Simulation summary

formula & space group & case & method & remark & result \\
\hline
rutile TiO2 with 2 Ti replaced by Y and 1 oxygen vacancy in a supercell of 8 formula units & - & most stable candidate in the search, (101) layer of P1 symmetry locked in plane to the SnO2 lattice, rutile prototype axes & DFT (LDA) & not checked against measurements; the film keeps a shear from its dopants' order; undoped rutile TiO2 comes out much too soft; includes local shifts around the defects & formal-charge ionic polarization 9.3 μC/cm2 \\
N3Nb4 & I4/mmm & Mo dopant on a Nb site (Mo_Nb), lowest of the nonequivalent sites, elemental-reference or zero-vacancy-energy bounds for the rich limits, equilibrium with other compounds disregarded & optB86b-vdW on r2SCAN geometries & not checked against measurements & heat of solution of bulk molybdenum at the Nb-rich limit 1.02 eV; heat of solution of bulk molybdenum at the N-rich limit -0.99 eV \\
H_i in amorphous InGaZnO4 generated with a cooling rate of 270 K/ps & - & per-site values, averaged & HISS + transition-state theory with r2SCAN prefactors & a learned potential made the glass; not checked against measurements & log10 of the intersite proton jump rate in Hz at 100 °C, lowest-barrier hop between O sites, charge state +1 4.0 \\
parallel bilayer of CdI2-type ZnCl2 on PtS2 in AbC CaB stacking & - & stacking sequence read from the bottom up, capital letters denote anions, lattice-matched by strain & r2SCAN+rVV10 & not checked against measurements & energy difference ΔE from the AbC AbC configuration 57.90 meV per unit cell; interlayer spacing d (between the facing atomic planes) 3.700 Å; Δφ (electrostatic potential in vacuum, above minus below) 58.7 mV \\
4H-SiC & P63mc & F on C's site next to interstitial F, on the quasi-cubic site of C, net spin 1 μB at charge +1 and 0 μB at charge 0 & DD-r2SCAN & such values missed their lab check & relaxation energy in charge state +1, from the equilibrium geometry of charge state 0 0.15 eV; Huang–Rhys factor on the q = +1 potential energy surface, starting from the q = 0 structure 2.0; effective vibrational quantum ħΩ at charge +1 along the generalized coordinate Q between charge states +1 and 0 49 meV; relaxation energy in charge state 0, from the equilibrium geometry of charge state +1 0.15 eV; Huang–Rhys factor on the q = 0 potential energy surface, starting from the q = +1 structure 2.0; effective vibrational quantum ħΩ at charge 0 along the generalized coordinate Q between charge states +1 and 0 47 meV \\
a-GaZnO (Ga:Zn = 1:1) & - & O atom (neighbours Ga at 1.81 Å (which has 4 O), Ga at 1.84 Å (4 O), Zn at 2.11 Å (4 O); 3.52 Å from the defect) at an O vacancy (charge +2; the missing O was bonded to 2 Ga and 1 Zn; nearest metals Zn at 2.5 Å, Ga at 2.9 Å, Ga at 2.9 Å, Zn at 2.9 Å and Ga at 3.1 Å) & HSE06 on r2SCAN geometries & such values missed their lab check; a learned potential made the glass; includes a lasting rearrangement of the glass & ¹⁷O quadrupole coupling constant (C_Q) 4.65 MHz; quadrupole asymmetry parameter η 0.62 \\
OH-terminated α-cristobalite SiO2(101) bearing 4.9 single Si–OH groups per square nanometer & - & Cl atom (in ClOV; bonded to V) of the adsorbed product of the step O-VOCl2* + H → O-VOCl* + HCl (earlier: VOCl3 binds at O-H and loses Cl as HCl), adsorption density 0.61 nm⁻² & r2SCAN+rVV10 & the product may have lower forms & d_Cl-V 2.22 Å; height along the surface normal, measured from the adsorbate-free slab's topmost heavy atom 2.4 Å \\
borophosphosilicate glass with three B and two P to 14 Si (modelled as Si28B6P4O75) & - & reaction Si-O + H2S → Si-SH + H-O of one molecule with one Si-O bond, at one 1.66 Å bond picked for a low transition state, with the attacked Si bonded to 4 O, and the leaving O to 1 P and 1 Si at an angle of 123° to the bond & r2SCAN on r2SCAN+rVV10 geometries & not checked against measurements; the glass is a bond-switching model; other bonds change too; includes a lasting rearrangement of the glass & pre-reactive complex energy relative to the separated reactants (free molecule and empty glass) 0.11 eV \\
H interstitial defect near the Si3N4–GaN(1-100) interface & - & 5.8 Å into the GaN from interface 2, bonded to 1 Ga + 1 N at charge +1, bonded to 3 Ga at charge -1 & DFT-HSE06 & one site in one model; one charge is only metastable; the H stays a proton, with its electrons on the stack's own atoms; this method missed its lab check; includes rebonding & defect transition level above the valence band of GaN for charge 0 → +1, without lattice relaxation after the transition 2.50 eV; relaxation energy after the vertical transition from charge 0 to +1 1.02 eV; total mass-weighted displacement, +1/0 7.1 amu^½ Å \\
Al2O3(1-102) (α phase, clean surface) & - & Hf atom (bonded to 4 Cl, and to 2 O of the surface) of intact adsorbed HfCl4, adsorption density 0.82 nm⁻² & HSE06 ΔSCF on r2SCAN+rVV10 geometries & its lab check passed, but had no case like this; its calibration, in a metal, may not carry over; less sure for a transition metal in a compound & binding energy E_b of the hafnium 4f7/2 level with respect to the vacuum level of the surface without adsorbates (calibrated to one measured line) 22.37 eV \\
a-GaZnO (Ga:Zn = 2:1) & - & O atom (of a hydroxyl; neighbours Ga at 1.94 Å (which has 3 O), Zn at 2.10 Å (4 O), Zn at 2.12 Å (4 O); H at 0.971 Å; 0.97 Å from the defect) at interstitial H (charge -1; as a hydroxyl; nearest metals Ga at 2.4 Å, Zn at 2.5 Å, Ga at 2.7 Å, Zn at 2.8 Å and Ga at 2.9 Å) & DFT-r2SCAN & such values missed their lab check; a learned potential made the glass; metals trap two of the electrons; includes a lasting rearrangement of the glass & ¹⁷O quadrupole coupling constant (C_Q) -6.56 MHz; quadrupole asymmetry parameter η 0.72 \\
MoSi2 & I4/mmm & Ga dopant on a Si site (Ga_Si), rich limits from the elemental reference phases or the onset of spontaneous vacancy formation, neglecting secondary compound phases & optB86b-vdW on r2SCAN geometries & not checked against measurements; may not be converged with the cell's size & heat of solution of bulk gallium at the Mo-rich limit -0.21 eV; heat of solution of bulk gallium at the Si-rich limit 0.48 eV \\
gas-phase dissociative electron attachment e⁻ + ZnMe(tBu) → ZnMe⁻ + tBu & - & - & CCSD(T)//ωB97X-D3(BJ) & not checked against measurements & thermochemical threshold E_th(0 K) 1.94 eV \\
a-InZnO (In:Zn = 2:1) & - & O atom (bonded to 2 In and 2 Zn; to 1 In and 2 Zn without the defect; 2.88 Å from the defect) at interstitial H (charge -1; as H on metal; nearest metals Zn at 1.6 Å, Zn at 2.4 Å, In at 2.7 Å, In at 3.3 Å and In at 3.4 Å) & DFT-r2SCAN & such values missed their lab check; a learned potential made the glass; usually not the lowest form at this charge & ¹⁷O quadrupole coupling constant (C_Q) 0.84 MHz; quadrupole asymmetry parameter η 0.72 \\
w-AlN & - & Pd dopant on an Al site (Pd_Al), charge +2, spin 1/2, about Cs symmetry, nucleus: Al with 4 N at 1.86 to 1.90 Å, 3.21 Å from the atom with the most spin, mean of 2 alike & DFT-HSE06 & - & ²⁷Al C_Q 5.50 MHz; η 0.54; spin density integrated over the atom's Voronoi cell 0.008 electrons; p contribution to the site's PAW-sphere spin magnetisation 0.001 electrons; atomic d spin population ρ_d (PAW sphere) 0.004 electrons \\
subsurface interstitial N under the Si-terminated ZrSi2(021) surface & - & axes c < a < b, the most weakly bound atom of an adsorbed layer of 9.8 N atoms/nm² (6 per cell), with the others left on the surface, most stable site 2.58 to 5.16 Å deep & BEEF-vdW on rescaled rev-vdW-DF2 geometries & the same calculation in rev-vdW-DF2 missed its lab check on pure metals; the layer reconstructs the surface, and other reconstructions may be lower & relative energy (on-surface nitrogen taken as zero) 2.06 eV \\